crystal  case  method  remark  result
dissociation of adsorbed MoI4 into adsorbed MoI3 and I on Zn-precovered Mo(110) (14.3 Zn atoms per nm²)  1.12 nm² surface supercell  r2SCAN+rVV10//rev-vdW-DF2  the same calculation in rev-vdW-DF2 missed its lab check on clean surfaces' barriers  forward activation barrier from the adsorbed reactant 0.32 eV; E_TS − E(gas-phase reactant) -3.01 eV
HCOOH* → HCOO* + H* step on the (0001) facet of Ru precovered with 1.3 hfac per nm²  1.59 nm² cell, hfac: hexafluoroacetylacetonate  RPBE//rev-vdW-DF2  an adsorbed state may be short-lived  forward activation barrier from the adsorbed reactant 0.54 eV
CH3CH2I* → C2H5* + I* on Rh(111) at a MeCp precoverage of 1.9 nm⁻²  1.57 nm² surface supercell  r2SCAN+rVV10//rev-vdW-DF2  the same calculation in rev-vdW-DF2 missed its lab check on clean surfaces' barriers; the slab's lower magnetic state isn't used  forward activation barrier from the adsorbed reactant 0.37 eV; activation energy of the reverse reaction from the separately adsorbed products 1.82 eV
the reaction Al(CH3CH(CH2)CH3)2(hfac)* → Al(CH3CH(CH2)CH3)2* + hfac* on Al/Cu-terminated θ-CuAl2(101)  hfac: hexafluoroacetylacetonate  optB88-vdW//rev-vdW-DF2  the same calculation in rev-vdW-DF2 missed its lab check; the surface itself rearranges; DFT didn't follow the whole path  forward activation barrier from the adsorbed reactant 1.10 eV; E_TS − E(gas-phase reactant) -1.06 eV